Calculated properties

Task: estimate the G0W0@ωB97X-D3(BJ)//ωB97X-D3(BJ) result for gaseous VOBr (name: bromooxovanadium) (remark: not checked against measurements).
Answer: vertical ionization energy from occupied level 7 (counted from the HOMO, degenerate levels as one) 12.9 eV, vertical ionization energy from occupied level 8 (counted from the HOMO, degenerate levels as one) 13.3 eV, vertical ionization energy from occupied level 9 (counted from the HOMO, degenerate levels as one) 23.0 eV and vertical ionization energy from occupied level 10 (counted from the HOMO, degenerate levels as one) 28.1 eV

Q: What does G0W0@ωB97X-D3(BJ)//ωB97X-D3(BJ) give for gaseous IrCl4 (name: iridium tetrachloride) (remark: not checked against measurements)?
A: The vertical ionization energy from occupied level 7 (counted from the HOMO, degenerate levels as one) is 12.1 eV, the vertical ionization energy from occupied level 8 (counted from the HOMO, degenerate levels as one) is 12.3 eV, the vertical ionization energy from occupied level 9 (counted from the HOMO, degenerate levels as one) is 12.4 eV, the vertical ionization energy from occupied level 10 (counted from the HOMO, degenerate levels as one) is 13.1 eV, the vertical ionization energy from occupied level 11 (counted from the HOMO, degenerate levels as one) is 13.2 eV and the vertical ionization energy from occupied level 12 (counted from the HOMO, degenerate levels as one) is 13.5 eV.